monoclinic Zr3GaAl3 [C2/m] by r2SCAN meta-GGA => E_f -0.55 eV per atom
monoclinic Tl3Bi2PuSe6 [C2/m] by r2SCAN+rVV10 => E_f -0.80 eV per atom
Ti5Ta2Pd [Fmm2] by r2SCAN meta-GGA => E_f -0.07 eV per atom
YPdZn [Pnma] by r2SCAN meta-GGA => E_f -0.77 eV per atom
trigonal KPbCrF6 [P-31c] by r2SCAN+U => E_f -2.89 eV per atom
Ra2ScCmO6 [Fm-3m] by r2SCAN meta-GGA => E_f -3.03 eV per atom
tetragonal Fe6Zn2C [P4/mmm] by r2SCAN meta-GGA => E_f 0.08 eV per atom
orthorhombic ScZr14Nb [Amm2] by r2SCAN meta-GGA => E_f 0.07 eV per atom
tetragonal Y5AuGa4 [P4/mmm] by r2SCAN meta-GGA => E_f -0.70 eV per atom
tetragonal ZrTaFe2 [P4/mmm] by r2SCAN meta-GGA => E_f -0.04 eV per atom
LiHf2N3 [Cmcm] by r2SCAN meta-GGA => E_f -1.66 eV per atom
Ca2ScWO6 [C2/m] by r2SCAN+U => E_f -3.16 eV per atom